Computed values

GGA-PBE predicts that cubic lithium thallium chloride (LiTlCl3) (Fm-3m) has a calculated minimum direct band gap of 1.450 eV.
r2SCAN meta-GGA predicts that trigonal intermetallic AgIn (P3m1) (biaxial ε∥ = +0.8%, (0001) plane) has an ε⊥ (normal to the (0001) plane) of -0.759 %.
r2SCAN+D3(BJ) predicts that trigonal ordered In0.75Ga0.25Te (P3m1) (biaxial ε∥ = -2%, (0001) plane) has a mh* (harmonic average over directions) of 0.240 m_0, an energy difference ΔE with respect to the unstrained lattice of 6.663 meV/atom and a ⟨σ∥⟩ (tension positive) of -1.553 GPa.
SevenNet-l3i5 (machine-learned potential) predicts that Y2AlN3 (P-3m1) (at 3 GPa) has a lowest optical phonon frequency at Γ (imaginary shown as negative) of 118.6 cm⁻¹.
revPBE predicts that hexagonal intermetallic Ag4CuAl5 (P-6m2) (uniaxial strain ε = -2.25% along [0001]) (remark: doubtful) has an energy difference ΔE with respect to the unstrained lattice of 4.429 meV/atom.
r2SCAN+rVV10 predicts that monoclinic VMo3Se4Te4 (Cm) has a formation energy from the elements of -0.51 eV/atom.
GGA-PBE gives ZrTi2N3 (P-3m1) (remark: doubtful) an average distance from the Zr site to its 6 nearest neighbors of 2.258 Å.
r2SCAN+rVV10 gives Sr2HfZrO6 (Fm-3m) an electron effective mass of 0.50 m_0.